Crystal; Symmetry; Case; Functional; Remark; Result
yttrium copper oxide (Y3CuO6); P-1, #2; (110) face, 8.6 Å film; DFT (r2SCAN); -; specific surface energy 1.2 J/m²
Fr2ZnF4; I4/mmm; O substituting for F (next to 1 Zn), 1 in 20; hybrid DFT (HSE06); doubtful: it includes the strain energy of another functional's geometry; substitution energy E_sub 3.9 eV
MgZn7S4Se4; Cm, #8; -; DFT (PBEsol); doubtful: it relaxed to a cell whose proportions differ from the given one's by over 8%; "calculated width of the largest electronic gap close to EF 1.626 eV; calculated electronic gap between occupied and empty levels 1.626 eV"
magnesium aluminum selenide (Mg3Al2Se6); R3, #146; neutral Al interstitial, 33-atom cell, from the pure elements; DFT (LDA); doubtful: it includes the strain energy of another functional's geometry; E_form 1.6 eV
lanthanum cobalt carbide (LaCoC2); Amm2, #38; (010) face, 11.3 Å film; DFT (LDA); -; density of electronic states g(E) within roughly 0.2 eV on either side of the Fermi level 0.327 states/eV per atom
In7GeN6As2; Pmm2; far pair; SevenNet-0 (machine-learned potential); -; pair interaction energy (negative = attractive) 0.053 eV
Ga2Si2O7; C2/m; (110) surface, 14.5 Å film; DFT (r2SCAN); -; EA 4.4 eV
lanthanum aluminum germanide (La3Al4Ge2); C2/m, #12; (010) face, 4.3 Å film; DFT (PBEsol); -; work function φ 3.1 eV